formula	space group	method	interband ε2 (0.5 eV)	interband ε2 (0.75 eV)	interband ε2 (1 eV)	interband ε2 (1.25 eV)	interband ε2 (1.5 eV)	interband ε2 (2 eV)
Li5Hg3	Cmmm	r²SCAN	88	57	36	26	17	9.5